formula & space group & theory & remark & net magnetization [μ_B/atom] \\
\hline
Na5YO4 & Pbca & HSE & - & 0.00 \\
lithium copper nitride Li$_{7}$Cu$_{2}$N$_{3}$ & R$\bar{3}$m & r2SCAN+rVV10 & - & 0.00 \\
Fe$_{5}$Ga$_{3}$ intermetallic & I4/mmm & r²SCAN & - & 1.57 \\
KNdO2 & R-3m & r²SCAN & 4f moments left out & 0.00 \\
Cu5Si & P-62m & r²SCAN & - & 0.00 \\
NaSrInWO6 & F-43m & HSE & - & 0.00 \\
Tb3ReB7 & Cmcm & r²SCAN & 4f moments left out & 0.00 \\
wurtz-kesterite Li$_{2}$ZnSnSe$_{4}$ & - & r²SCAN & - & 0.00 \\
niobium gallium antimonide Nb$_{5}$GaSb$_{2}$ & I4/mcm & r²SCAN & - & 0.00 \\
iron iridium bromide FeIrBr$_{6}$ & C2 & r2SCAN+U+rVV10 & - & 0.00 \\
zirconium nickel boride ZrNi$_{5}$B$_{2}$ & Immm & r²SCAN & - & 0.00 \\
Hf$_{4}$PdCu intermetallic & Cmmm & GGA-PBEsol & - & 0.00 \\
Cr$_{3}$Rh$_{7}$ intermetallic & Amm2 & r²SCAN & the magnetic order is undecided & 0.13 \\
Cu2S3 & Fdd2 & r2SCAN+rVV10 & - & 0.00 \\
SrBiBS4 & C2/m & r2SCAN+rVV10 & - & 0.00 \\
Sc4SiS2 & C2/m & r²SCAN & - & 0.00 \\